DFT results

At the DFT (r2SCAN) level, substitutional Hf on the Ta site in amorphous Ru50Ta50 (site average) (remark: not checked against measurements; a learned potential made the glass; only 2 sites gave a value) shows an E_f of the substitutional defect relative to bulk Hf and bulk Ta of -0.32 eV.

According to PBEsol on r2SCAN geometries, substitutional Ti on the Ru site in amorphous Ru37Ta37N26 (site average) (remark: not checked against measurements; a learned potential made the glass; only 2 sites gave a value) has an E_f of the substitutional defect relative to bulk Ti and bulk Ru of -0.67 eV.

At the r2SCAN+rVV10 on rescaled rev-vdW-DF2 geometries level, Mo_Pd in the outermost atomic layer of Pd(111) (remark: the same calculation in rev-vdW-DF2 missed its lab check on pure metals) shows a substitution energy of Mo for Pd relative to bulk Mo and bulk Pd of -0.40 eV and an energy of segregation from the corresponding site 4.5 Å deep to this site (negative if favorable) of 0.83 eV.

According to RPBE on rescaled rev-vdW-DF2 geometries, the Si-terminated PtSi(011) slab with F substituted at one Si site 1.9 Å below the surface (b < a < c setting) (remark: the same calculation in rev-vdW-DF2 missed its lab check on pure metals; metastable, as a structure with a displaced host atom lies over 1 eV lower) has a F_Si defect formation energy with chemical potentials fixed by gas-phase HF minus ½ H2 for F and the elemental solid for Si of 3.16 eV and an energy of segregation from the corresponding site 5.1 Å deep to this site (negative if favorable) of 0.58 eV.

At the r2SCAN+rVV10 on rescaled rev-vdW-DF2 geometries level, F in place of one Ni atom 4.3 Å below the Al-terminated NiAl(100) surface (F relaxes off the site) (remark: the same calculation in rev-vdW-DF2 missed its lab check on pure metals; the clean slab may be magnetic) shows a substitution energy with F referenced to HF(g) − ½ H2(g) and Ni to ferromagnetic bulk Ni of 1.63 eV.

According to RPBE on rescaled rev-vdW-DF2 geometries, the Al_Nb defect 4.6 Å below the Nb(110) surface (remark: the same calculation in rev-vdW-DF2 missed its lab check on pure metals) has a substitution energy of Al for Nb relative to bulk Al and bulk Nb of -0.69 eV.

At the BEEF-vdW on rescaled rev-vdW-DF2 geometries level, the S_Ni defect 0.3 Å beneath the Ni/Si-terminated (111) surface of NiSi (c > a > b cell setting, S does not stay on the site when relaxed) (remark: the same calculation in rev-vdW-DF2 missed its lab check on pure metals) shows an E_sub (S vs. H2S(g) − H2(g), Ni vs. FM solid Ni) of -0.08 eV and an energy of segregation from the corresponding site 4.0 Å deep to this site (negative if favorable) of -3.17 eV.

According to DFT (r2SCAN), substitutional Cu on the Ni site in amorphous Ni55W45 (site average) (remark: not checked against measurements; a learned potential made the glass) has an E_f of the substitutional defect relative to bulk Cu and bulk Ni of 0.51 eV.